Computed values

β-gallium oxide (space group C2/m), Li substitutional on Ga adjacent to a F substitutional on O, charge +2, spin 3/2, on the Ga site with 4 O at a mean 1.84 Å and the O site with 4 Ga at a mean 2.01 Å, about Cs symmetry, nucleus: Ga with 6 O at 1.93 to 2.06 Å, 2.02 Å from the atom with the most spin, mean of 2 alike
functional: PBEsol on HSE06 geometries
remark: the ground state is unsure
nuclear quadrupole coupling constant (NQCC) of gallium-69: 10.9 MHz
∫(ρ↑ − ρ↓) dV over the atom's Voronoi cell: -0.007 electrons